Simulation summary

Ga vacancy near the interface of a SiO2 layer on a GaN(1-100) substrate, depth 1.5 Å in GaN from interface 2, 4 N nearest neighbours / HSE (remark: one site in one model; this method missed its lab check) / effective Hubbard correlation energy U of the defect at charge -1 0.43 eV
amorphous oxide with a metal composition of In:Ga:Zn = 2:3:1, O atom (neighbours Ga at 1.86 Å (which has 3 O), Ga at 1.90 Å (4 O), In at 2.48 Å (5 O); 3.23 Å from the defect) at an O vacancy holding one H (charge 0; as H on metal; the missing O was bonded to 1 In, 2 Ga and 1 Zn; nearest metals Ga at 1.9 Å, Zn at 2.1 Å, Ga at 2.5 Å, In at 2.7 Å and Ga at 3.3 Å) / LAK on r2SCAN geometries (remark: not checked against measurements; a learned potential made the glass; it may ionize in a larger cell; this form is never the stable one in HSE06) / ¹⁷O Fermi contact term -105 MHz / ¹⁷O HFC tensor principal value of least magnitude -92.0 MHz / principal ¹⁷O HFCC (middle in magnitude) -93.0 MHz / largest-magnitude principal value of the ¹⁷O hyperfine tensor -131 MHz
Ta(CH3)3Cl2 adsorbed on H-precovered (13.8 nm⁻²) Si-terminated TaSi2(10-12), cell cross-section 1.53 nm^2 / rev-vdW-DF2 / q_Bader(ads) -0.03 e / adsorption-induced work function change -0.02 eV / wavenumber of the stiffest harmonic adsorbate mode 3034 cm⁻¹
a-Ta36Al54C10, static configuration from a melt quench / LDA + Kubo-Greenwood on PBEsol geometries (remark: the same calculation in r2SCAN missed its lab check on glasses; a learned potential made the glass) / zero-temperature resistivity 183 μΩ-cm
α-cristobalite SiO2(101) with 4.9 single silanols per nm², band of the O-C stretch of CH3 bonded to O (2 modes per cell) at the reacting site after the step O-H* + SiPh(OMe)3 → O-SiPh(OMe)2* + MeOH, 1.6 nm² cell / r2SCAN+rVV10 (remark: such values missed their lab check in r2SCAN+rVV10; the product may have lower forms) / harmonic wavenumber of the lowest mode in the band 1079 cm⁻¹ / maximum harmonic wavenumber among the band's modes 1103 cm⁻¹ / harmonic infrared absorption frequency for surface-normal polarisation 1103 cm⁻¹ / harmonic wavenumber for an electric field parallel to the surface 1087 cm⁻¹
Al7 B1 N8 in Cm, Li interstitial, ordered phase of the alloy / DD-RSH-CAM (remark: a lower state may be missing; the carriers may be the host's own; this method missed its lab check on levels) / E_ZPL (hole capture, initial charge 0) 4.49 eV / reorganisation energy λ for hole capture by a centre of charge 0 1.42 eV / mean energy of the phonons coupled to hole capture by a centre of charge 0 90 meV / classical energy barrier for hole capture by multiphonon emission at charge 0 1.66 eV / emission maximum assuming radiative hole capture by a center of charge 0 3.07 eV / PL band width W(300 K) for hole capture by the 0 state 0.87 eV
Ga1 In1 O4 Zn1 in P2/m, missing In atom adjacent to Sn on the Ga site, ordered cation arrangement, at the In site with 6 O nearest neighbours, mean distance 2.19 Å, net magnetization 2 μB in charge state +2 and 1 μB in charge state +1 / HSE (remark: the same atoms are lower as another defect) / configuration coordinate displacement ΔQ for the +2/+1 transition 2.96 amu^½ Å / largest atomic displacement between the +2 and +1 charge states 0.19 Å
amorphous oxide with a metal composition of In:Ga:Zn = 10:1:1, O atom (neighbours Ga at 1.88 Å (which has 4 O), In at 2.10 Å (6 O), In at 2.25 Å (5 O), Zn at 2.44 Å (5 O); 3.33 Å from the defect) at an O vacancy (charge +2; the missing O was bonded to 3 In and 1 Ga; nearest metals Ga at 2.0 Å, In at 2.3 Å, In at 2.4 Å, In at 2.9 Å and In at 3.5 Å), broadened by 1 eV, energy scale aligned to the experimental peak of ZnO / r2SCAN with half a core hole (remark: not checked against measurements; a learned potential made the glass; includes a lasting rearrangement of the glass) / cross section at the 1st of 2 maxima in the O K-edge NEXAFS spectrum 0.94 Mb / O K-edge absorption cross section at the 2nd of 2 peaks 1.21 Mb
transfer of one hydrogen atom from Ni(CH2CHCH2)2* to the surface, leaving Ni(CH2CHCH2)(CH2CHCH)*, on Al/Ni-terminated NiAl(110) with Ni preadsorbed at an areal density of 22.4 nm⁻², cell cross-section 0.94 nm^2 / harmonic transition-state theory on RPBE//rev-vdW-DF2 (remark: the surface itself rearranges; may be too fast, as any rise to the separated fragments isn't counted) / log10 of the reaction probability per gas-surface collision at 300 °C 0.0
TiN in Fm-3m, Hf on Ti's site, rich limits set by the pure elements or spontaneous vacancies, ignoring other compounds / PBEsol on r2SCAN geometries (remark: not checked against measurements) / Hf impurity formation energy in the Ti-rich limit, referenced to bulk Hf -0.67 eV / Hf impurity formation energy in the N-rich limit, referenced to bulk Hf -3.21 eV
monoclinic HfO2, Sc on the Hf site adjacent to C on the O site, charge +2, spin 1/2, on the O site with 3 Hf at a mean 2.08 Å, about C1 symmetry, nucleus: Hf with 6 O at 2.03 to 2.29 Å and 1 C at 2.44 Å, 2.44 Å from the atom with the most spin / HSE / N↑ − N↓ in the atom's Voronoi cell 0.052 electrons / s contribution to the site's PAW-sphere spin magnetisation 0.002 electrons / net p-electron spin within the atom's projector augmented-wave sphere 0.004 electrons / integrated d spin density inside the atomic PAW sphere 0.040 electrons
O interstitial defect in the vicinity of the orthorhombic Hf0.5Zr0.5O2(100)/a-Al2O3 interface, 2.4 Å deep in the amorphous Al2O3 measured from interface #1, number of Al bonds 4 for charge 0 e and 3 for charge -2 e / r²SCAN (remark: one site in one model; shallow levels aren't counted) / stable charge state with the Fermi level at the VBM of orthorhombic Hf0.5Zr0.5O2 0.00 e / favoured charge state with the Fermi level at the conduction band edge of orthorhombic Hf0.5Zr0.5O2 -2 e
wurtzite ZnO, clean (10-10) surface, ordered monolayer of the thiol C12H10S (R-SH → RS* + H*, R = biphenyl-4-yl, H* on a surface anion) / rev-vdW-DF2 (remark: not checked against measurements; a small difference, which magnifies errors) / energy change per molecule added on taking the packing density from 2.39 to 2.98 per nm² (negative if energy is released) -2.9 eV / energy change per molecule added on taking the packing density from 2.98 to 3.98 per nm² (negative if energy is released) -2.2 eV
C11b-MoSi2 (114)[1-10] STGB with interstitial O, 0.81 nm² per solute atom / RPBE (remark: not checked against measurements; the fracture surfaces are metastable) / Rice-Wang change in work of separation per solute atom, solute at its most stable site on either fracture surface (negative if embrittling) -2.33 eV
Au in Fm-3m, substitutional Si solute on the Au site at a coherent (111) twin boundary / r2SCAN (VASP) / silicon Bader net charge at the nearest site to the fault plane 0.6 e / minimum Si–Au separation for the site nearest the fault plane 2.879 Å / Si off-site displacement (site nearest the fault plane) 0.00 Å / Bader charge on Si in the bulk-like region far from the fault 0.6 e / minimum Si–Au distance far from the fault plane 2.878 Å / off-center displacement of Si far from the fault 0.00 Å
Bi_6/TaC(100) (clean surface), most stable configuration found, no reaction with the surface / RPBE (remark: the same calculation in r2SCAN+rVV10 missed its lab check) / island binding energy per atom with respect to well-separated adatoms (> 0 if bound) -0.12 eV / binding energy of one atom to the rest of the adsorbed cluster, relative to an isolated adatom (positive if bound) -0.34 eV / energy released per atom on forming the adsorbed cluster from free gas-phase atoms (positive if exothermic) 2.15 eV / fragmentation energy into adsorbed clusters of 4 and 2 atoms 0.02 eV / fragmentation energy into adsorbed clusters of 3 and 3 atoms -0.17 eV
Al2 Mg1 O4(311) in Fd-3m, spinel structure, 14.6 Å slab, relaxed in the 1×1 cell, a cut that shares one atomic plane's atoms between the two sides, with O outermost on both sides, on one of the slab's two faces, for the Al atom 0.95 Å below the outermost atom / r²SCAN (remark: may depend on the slab's thickness) / outward displacement from the ideal bulk position -0.07 Å / in-plane displacement from the bulk position 0.15 Å / QTAIM atomic charge 2.49 e / shortest Al-O interatomic distance 1.832 Å
O vacancy capturing one H in amorphous In-Zn-O (In:Zn = 1:5), mean of the values at the individual sites / HSE06 + transition-state theory with r2SCAN prefactors (remark: a learned potential made the glass; not checked against measurements; in r2SCAN it would probably ionise first at some sites) / base-10 logarithm of the transition-state-theory rate (per second) for metal-bound H to hydroxyl conversion over the lowest barrier, q = +1, 100 °C -2.9 / base-10 logarithm of the transition-state-theory rate (per second) for metal-bound H to hydroxyl conversion over the lowest barrier, q = +1, 250 °C 1.7
4H-SiC in P6_3mc, Re on the C site, 4H host, 1×10²⁰ cm⁻³ of Re shifted off k-type C sites, each with q = +1 and 2 unpaired e⁻, scattering by free electrons and holes ignored, orientation-averaged / r2SCAN + T-matrix and Boltzmann transport (remark: this method missed its lab check on dopants that give free carriers; leaves out scattering by the defect's spin or reorientation) / κ_L (300 K, defect mass perturbation only) 133 W m-1 K-1
H out-diffusion at the ferromagnetic Ni(111) surface, weakest-bound H, 14.7/nm² coverage (7 per cell), rest still adsorbed on the surface, transfer from the most stable site 0–2.15 Å deep up to the most stable surface site, no tunneling correction / rev-vdW-DF2 + harmonic transition-state theory (remark: not checked against measurements; the saddle leads to a state with another adatom moved) / log₁₀[k(200 °C)/s⁻¹] 10.2 / log₁₀[k(300 °C)/s⁻¹] 10.7 / log₁₀[k(400 °C)/s⁻¹] 11.0
Ga substituting for As near the interface of Al2O3 with the cation-terminated In0.5Ga0.5As(001) surface, 0.7 Å deep in In0.5Ga0.5As from its bottom cation-terminated (001) interface with Al2O3 (interface 2), site with 2 Ga and 2 In nearest neighbors / HSE (remark: one site in one model; includes a wider rearrangement of the stack; not converged with the cell's size; its depth differs with its charge; this method missed its lab check) / effective Hubbard correlation energy U of the defect at charge -1 -0.33 eV
SiHCl3(ads) → SiHCl2(ads) + Cl(ads) on Ni-terminated δ-Ni2Si(100) (axes b < a < c), Si-precovered at 13.4 nm⁻², cell cross-section 1.05 nm^2 / optB88-vdW//rev-vdW-DF2 (remark: not checked against measurements; the surface itself rearranges) / ΔE_r (each adsorbed species calculated separately) -1.30 eV
clean (111) surface of iridium, band of the rock of CH3 bonded to C (mixed with the wag of CH2 bonded to C and Ir; the 2nd highest in wavenumber of 3 such; 2 modes per cell) at the reacting site after the step ZnEt* → Zn* + Et* (earlier: ZnEt2 dissociates at its bond to Et), supercell cross-section 1.0 nm² / r2SCAN+rVV10 (remark: not checked against measurements; noisy force constants; the product may have lower forms) / integrated IR absorption intensity per cell, polarised along the surface normal 2.6 km/mol
thermal ALD of molybdenum films on Mo(111) by sequential exposures to Mo(N(CH3)2)4 and O2, doses: 10 Pa for 2 s then 100 Pa for 10 s, with 5 s purges / a mean-field microkinetic model on rev-vdW-DF2 (worse than guessing on published processes) (remark: this model missed its lab check; the growth of metal is probably false, as such processes give oxides; the model has no sink for the precursor's carbon, so any that stays limits growth; no sign that the precursor is stable; saturation is unsure, as dense layers rebuild the surface; rests on which adsorbates are assumed to crowd each other; the precursor may go on decomposing, so the real window may end far lower; the film may be impure) / maximum deposition temperature within the ALD window, scanned from 50 to 400 °C 400 °C